{"compound": "Mo1 N1", "space_group": "Pnma", "system": "Rh interstitial (Rhᵢ)", "method": "DFT (r2SCAN)", "Bader charge of Rh [e]": 0.12, "magnetic moment of Rh [μB]": 0, "relaxation volume [Å³]": 20.3, "shortest Rh-N distance [Å]": 1.91, "shortest Rh-Mo distance [Å]": 2.42}
{"compound": "monoclinic HfO₂", "space_group": "P2₁/c", "system": "Zr–O complex (Zr_Hf–Oᵢ), charge +1, spin 1/2, about C1 symmetry, nucleus: Zr with 8 O at 2.10 to 2.29 Å, part of the defect, 2.18 Å from the atom with the most spin", "method": "r2SCAN on HSE06 geometries", "remark": "this charge is never the stable one; the sign means little, as η is near 1", "quadrupole coupling eQVzz/h of ⁹¹Zr [MHz]": 32.5}
{"compound": "interstitial H near the Al₂O₃/In₀.₅Ga₀.₅As(110) interface", "system": "0.1 Å into the In0.5Ga0.5As from interface 2, the lower (110) face of In0.5Ga0.5As against Al2O3, bonded to 1 As at charge +1, bonded to 1 Ga at charge -1", "method": "hybrid DFT (HSE06)", "remark": "one site in one model; a metastable level; this method missed its lab check", "transition level above valence band of In0.5Ga0.5As (0/-1) [eV]": 0.04, "transition level below conduction band of In0.5Ga0.5As (0/-1) [eV]": 0.48, "transition level above valence band of amorphous Al2O3 (0/-1) [eV]": 3.31, "transition level below conduction band of amorphous Al2O3 (0/-1) [eV]": 2.12}
{"compound": "C1 Mo1", "space_group": "P-6m2", "system": "Rh interstitial (Rhᵢ)", "method": "PBEsol on r2SCAN geometries", "remark": "not checked against measurements; it pushes an atom of C off its site", "solution energy (against bulk Rh) [eV]": 8.88}
{"compound": "β-Si₃N₄(0001) with surface densities of 6.0 nm⁻² for NH₂ and 6.0 nm⁻² for NH", "system": "band of the symmetric N-H stretch of hydrogen-bonded NH2 bonded to Si (one mode per cell) at the reacting site after the step N-H* + RuCp2 → N-Ru(C5H5)* + CpH, 1.5 nm² per periodic cell", "method": "r2SCAN+rVV10", "remark": "not checked against measurements; the product may have lower forms", "infrared intensity (per cell, field normal to the surface) [km/mol]": 5.0}
{"compound": "O2 Si1", "space_group": "P4₁2₁2", "system": "α-cristobalite type, uniaxial-stress tension in the [110] direction, remaining stresses relaxed", "method": "DFT (r2SCAN)", "strain energy (at 1% tensile strain) [meV/atom]": 0.2, "strain energy (at 2.5% tensile strain) [meV/atom]": 1.6, "strain energy (at 5% tensile strain) [meV/atom]": 6.5}
{"compound": "amorphous oxide of Ga and Zn in the atomic ratio 5:1", "system": "O atom (bonded to 2 Ga and 2 Zn; 2.45 Å from the defect) at an O vacancy (charge +2; the missing O was bonded to 4 Ga; nearest metals Ga at 2.0 Å, Ga at 2.1 Å, Ga at 2.3 Å, Ga at 2.4 Å and Ga at 3.6 Å)", "method": "DFT (r2SCAN)", "remark": "such values missed their lab check; a learned potential made the glass; the sign means little, as η is near 1", "quadrupole coupling C_Q of ¹⁷O [MHz]": 3.75, "field-gradient asymmetry η": 0.98}
{"compound": "Ga₂O₃ in the amorphous phase", "system": "O atom (bonded to 3 Ga at 1.86 to 1.94 Å), quenched, defect-free, sample ID 7", "method": "LAK on r2SCAN geometries", "remark": "such values missed their lab check; a learned potential made the glass", "quadrupole coupling C_Q of ¹⁷O [MHz]": 4.77}